DFT results

amorphous 10:1:1 indium-gallium-zinc oxide, In atom (bonded to 5 O; 3.05 Å from the defect) at an O vacancy holding two H (charge 0; as two H on metals; the missing O was bonded to 3 In and 1 Ga; nearest metals Ga at 1.8 Å, In at 2.3 Å, In at 2.4 Å, In at 2.5 Å and In at 3.6 Å) by HSE06 on r2SCAN geometries (remark: such values missed their lab check, which had only other elements; a learned potential made the glass; includes a lasting rearrangement of the glass) → quadrupole coupling C_Q of ¹¹⁵In 201 MHz
In-Ga-O in the amorphous phase (In:Ga at. ratio 1:1), In atom (bonded to 6 O; 3.43 Å from the defect) at interstitial H (charge +1; as a hydroxyl; nearest metals Ga at 2.5 Å, In at 2.6 Å, In at 2.9 Å, Ga at 3.1 Å and Ga at 3.2 Å) by r2SCAN meta-GGA (remark: such values missed their lab check, which had only other elements; a learned potential made the glass) → quadrupole coupling C_Q of ¹¹⁵In 207 MHz, field-gradient asymmetry η 0.41
In-Zn-O in the amorphous phase (In:Zn at. ratio 5:1), In atom (with a share of the trapped electrons; neighbours O at 2.11, 2.17, 2.24, 2.26 and 2.34 Å; nearest metal In at 2.91 Å; 2.42 Å from the defect) at an O vacancy holding one H (charge -1; as H on metal; the missing O was bonded to 4 In; nearest metals In at 2.0 Å, In at 2.2 Å, In at 2.3 Å, In at 2.4 Å and Zn at 3.3 Å) by HSE06 on r2SCAN geometries (remark: such values missed their lab check, which had only other elements; a learned potential made the glass; it may ionize in a larger cell; metals trap two of the electrons, and in HSE06 such forms are almost never as stable as charge +1) → quadrupole coupling C_Q of ¹¹⁵In 199 MHz, field-gradient asymmetry η 0.50
In-Ga-O in the amorphous phase (In:Ga at. ratio 2:1), In atom (bonded to 6 O at 2.08 to 2.44 Å) (the higher in coupling of 2 such), defect-free, quenched sample 6 by r2SCAN meta-GGA (remark: such values missed their lab check, which had only other elements; a learned potential made the glass; the sign means little, as η is near 1) → quadrupole coupling C_Q of ¹¹⁵In 281 MHz, field-gradient asymmetry η 0.91
In-Ga-O in the amorphous phase (In:Ga at. ratio 1:2), In atom (bonded to 5 O; 3.96 Å from the defect) at an O vacancy holding one H (charge -1; as H on metal; the missing O was bonded to 2 In and 1 Ga; nearest metals Ga at 1.6 Å, In at 2.4 Å, In at 2.5 Å, Ga at 3.2 Å and Ga at 3.4 Å) by LAK on r2SCAN geometries (remark: such values missed their lab check, which had only other elements; a learned potential made the glass; metals trap two of the electrons, and in HSE06 such forms are almost never as stable as charge +1; includes a lasting rearrangement of the glass) → quadrupole coupling C_Q of ¹¹⁵In 214 MHz
amorphous In2O3, In atom (bonded to 6 O at 2.05 to 2.25 Å), defect-free, quenched sample 7 by r2SCAN meta-GGA (remark: such values missed their lab check, which had only other elements; a learned potential made the glass) → quadrupole coupling C_Q of ¹¹⁵In 146 MHz, field-gradient asymmetry η 0.81
amorphous 2:1:3 indium-gallium-zinc oxide, In atom (bonded to 6 O; 2.91 Å from the defect) at interstitial H (charge +1; as a hydroxyl; nearest metals Ga at 2.2 Å, Zn at 2.4 Å, Zn at 2.6 Å, Ga at 2.9 Å and In at 2.9 Å) by LAK on r2SCAN geometries (remark: such values missed their lab check, which had only other elements; a learned potential made the glass) → quadrupole coupling C_Q of ¹¹⁵In 152 MHz
In-Ga-O in the amorphous phase (In:Ga at. ratio 3:1), In atom (neighbours O at 2.07, 2.09, 2.11 and 2.12 Å; nearest metal In at 3.11 Å; 2.48 Å from the defect) at an O vacancy (charge +2; the missing O was bonded to 3 In; nearest metals In at 2.5 Å, In at 2.6 Å, In at 2.9 Å, Ga at 3.1 Å and In at 3.2 Å) by r2SCAN meta-GGA (remark: such values missed their lab check, which had only other elements; a learned potential made the glass; includes a lasting rearrangement of the glass) → quadrupole coupling C_Q of ¹¹⁵In -241 MHz, field-gradient asymmetry η 0.72